DFT results

- monoclinic Ag3F8 (P2_1/c, No. 14), temperature: 300, mass of: F, mass: 107.9: Boltzmann equation in r2SCAN+U, with F's mass set to 107.9 (remark: without scattering by spins) lattice thermal conductivity along b at 300 K by the Boltzmann equation in r2SCAN+U, with one element's mass changed 0.56 W/(m K), lattice thermal conductivity along c at 300 K by the Boltzmann equation in r2SCAN+U, with one element's mass changed 0.72 W/(m K)
- rhombohedral CuGdO2 (R-3m, No. 166), temperature: 300, mass of: Gd, mass: 55.9: Boltzmann equation in r2SCAN+U, with Gd's mass set to 55.9 (remark: without scattering by spins) lattice thermal conductivity along b at 300 K by the Boltzmann equation in r2SCAN+U, with one element's mass changed 17.41 W/(m K), lattice thermal conductivity along c at 300 K by the Boltzmann equation in r2SCAN+U, with one element's mass changed 22.72 W/(m K)
- trigonal CrErO6Te (P-31c, No. 163), temperature: 300, mass of: Er, mass: 141.0: Boltzmann equation in r2SCAN+U, with Er's mass set to 141 (remark: without scattering by spins) lattice thermal conductivity along b at 300 K by the Boltzmann equation in r2SCAN+U, with one element's mass changed 13.70 W/(m K), lattice thermal conductivity along c at 300 K by the Boltzmann equation in r2SCAN+U, with one element's mass changed 11.51 W/(m K)
- monoclinic As2Ba2CuO8 (C2/m, No. 12), temperature: 300, mass of: Ba, mass: 87.6: Boltzmann equation in r2SCAN+U, with Ba's mass set to 87.6 (remark: without scattering by spins) lattice thermal conductivity along b at 300 K by the Boltzmann equation in r2SCAN+U, with one element's mass changed 2.75 W/(m K), lattice thermal conductivity along c at 300 K by the Boltzmann equation in r2SCAN+U, with one element's mass changed 2.06 W/(m K)
- CoMn2O4 (I41/amd), temperature: 300, mass of: Mn, mass: 300.0: Boltzmann equation in r2SCAN+U, with Mn's mass set to 300 (remark: without scattering by spins) lattice thermal conductivity along b at 300 K by the Boltzmann equation in r2SCAN+U, with one element's mass changed 21.49 W/(m K), lattice thermal conductivity along c at 300 K by the Boltzmann equation in r2SCAN+U, with one element's mass changed 11.95 W/(m K)
- triclinic CrHf2O6 (P-1, No. 2), temperature: 300, mass of: Hf, mass: 91.2: Boltzmann equation in r2SCAN+U, with Hf's mass set to 91.2 (remark: without scattering by spins) lattice thermal conductivity along b at 300 K by the Boltzmann equation in r2SCAN+U, with one element's mass changed 11.32 W/(m K), lattice thermal conductivity along c at 300 K by the Boltzmann equation in r2SCAN+U, with one element's mass changed 12.44 W/(m K)
- double perovskite La2NiO6Ti, temperature: 300, grain: 50, mass of: La, mass: 88.9: Boltzmann equation in r2SCAN+U, with La's mass set to 88.9 (remark: without scattering by spins) lattice thermal conductivity along b at 300 K by the Boltzmann equation in r2SCAN+U, with one element's mass changed 4.05 W/(m K), lattice thermal conductivity along c at 300 K by the Boltzmann equation in r2SCAN+U, with one element's mass changed 4.70 W/(m K), mean lattice thermal conductivity in grains of 50 nm at 300 K by the Boltzmann equation in r2SCAN+U, with one element's mass changed 2.56 W/(m K)
- orthorhombic GaLaMnO5 (Pbam, No. 55), temperature: 300, mass of: La, mass: 209.0: Boltzmann equation in r2SCAN+U, with La's mass set to 209 (remark: without scattering by spins) lattice thermal conductivity along b at 300 K by the Boltzmann equation in r2SCAN+U, with one element's mass changed 12.37 W/(m K), lattice thermal conductivity along c at 300 K by the Boltzmann equation in r2SCAN+U, with one element's mass changed 12.23 W/(m K)
- trirutile Cr2O6W, temperature: 300, grain: 50, mass of: W, mass: 52.0: Boltzmann equation in r2SCAN+U, with W's mass set to 52 (remark: without scattering by spins) lattice thermal conductivity along b at 300 K by the Boltzmann equation in r2SCAN+U, with one element's mass changed 33.48 W/(m K), lattice thermal conductivity along c at 300 K by the Boltzmann equation in r2SCAN+U, with one element's mass changed 39.28 W/(m K), mean lattice thermal conductivity in grains of 50 nm at 300 K by the Boltzmann equation in r2SCAN+U, with one element's mass changed 14.77 W/(m K)
- LiNiSnO4 (Imma), temperature: 300, mass of: Sn, mass: 47.9: Boltzmann equation in r2SCAN+U, with Sn's mass set to 47.9 (remark: without scattering by spins) lattice thermal conductivity along b at 300 K by the Boltzmann equation in r2SCAN+U, with one element's mass changed 8.46 W/(m K), lattice thermal conductivity along c at 300 K by the Boltzmann equation in r2SCAN+U, with one element's mass changed 8.45 W/(m K)
- triclinic CaNb4O12V (P1, No. 1), temperature: 300, mass of: Ca, mass: 24.3: Boltzmann equation in r2SCAN+U, with Ca's mass set to 24.3 (remark: without scattering by spins) lattice thermal conductivity along b at 300 K by the Boltzmann equation in r2SCAN+U, with one element's mass changed 3.79 W/(m K), lattice thermal conductivity along c at 300 K by the Boltzmann equation in r2SCAN+U, with one element's mass changed 2.87 W/(m K)
- A-site-ordered perovskite YCu3Mn4O12 (Im-3), temperature: 300, mass of: Y, mass: 300.0: Boltzmann equation in r2SCAN+U, with Y's mass set to 300 (remark: without scattering by electrons or spins; metallic, and in good metals electrons carry most of the heat; the lattice part leaves out scattering by electrons, so may be too high) lattice thermal conductivity along b at 300 K by the Boltzmann equation in r2SCAN+U, with one element's mass changed 5.86 W/(m K), lattice thermal conductivity along c at 300 K by the Boltzmann equation in r2SCAN+U, with one element's mass changed 5.86 W/(m K)
- hexagonal Br3Cr (P6_3/mcm, No. 193), temperature: 300, mass of: Cr, mass: 96.0: Boltzmann equation in r2SCAN+U+rVV10, with Cr's mass set to 96 (remark: without scattering by spins) lattice thermal conductivity along b at 300 K by the Boltzmann equation in r2SCAN+U, with one element's mass changed 0.74 W/(m K), lattice thermal conductivity along c at 300 K by the Boltzmann equation in r2SCAN+U, with one element's mass changed 15.06 W/(m K)
- PbCr2SeO8 (Cmmm), temperature: 300, mass of: Se, mass: 127.6: Boltzmann equation in r2SCAN+U, with Se's mass set to 127.6 (remark: without scattering by spins) lattice thermal conductivity along b at 300 K by the Boltzmann equation in r2SCAN+U, with one element's mass changed 12.45 W/(m K), lattice thermal conductivity along c at 300 K by the Boltzmann equation in r2SCAN+U, with one element's mass changed 18.62 W/(m K)
- cubic MgMo2O4 (Fd-3m, No. 227), temperature: 300, grain: 50, mass of: Mg, mass: 139.0: Boltzmann equation in r2SCAN+U, with Mg's mass set to 139 (remark: without scattering by spins) lattice thermal conductivity along b at 300 K by the Boltzmann equation in r2SCAN+U, with one element's mass changed 23.37 W/(m K), lattice thermal conductivity along c at 300 K by the Boltzmann equation in r2SCAN+U, with one element's mass changed 23.37 W/(m K), mean lattice thermal conductivity in grains of 50 nm at 300 K by the Boltzmann equation in r2SCAN+U, with one element's mass changed 8.79 W/(m K)
- Ca2VO3 (P-3m1), temperature: 300, mass of: V, mass: 180.0: Boltzmann equation in r2SCAN+U, with V's mass set to 180 (remark: without scattering by spins) lattice thermal conductivity along b at 300 K by the Boltzmann equation in r2SCAN+U, with one element's mass changed 19.16 W/(m K), lattice thermal conductivity along c at 300 K by the Boltzmann equation in r2SCAN+U, with one element's mass changed 12.57 W/(m K)